Simulation summary

r2SCAN meta-GGA run on hexagonal In3 Pd3 Sr1 in P6₃/m finished: ε2 at 0.5 eV excluding the intraband (Drude) term = 91, ε2 at 0.75 eV excluding the intraband (Drude) term = 56, ε2 at 1 eV excluding the intraband (Drude) term = 52, ε2 at 1.25 eV excluding the intraband (Drude) term = 41, ε2 at 1.5 eV excluding the intraband (Drude) term = 23, ε2 at 2 eV excluding the intraband (Drude) term = 15
r2SCAN meta-GGA run on cubic Au2 Mg1 Y1 in Fm3̄m finished: calculated bandgap = 0.0 eV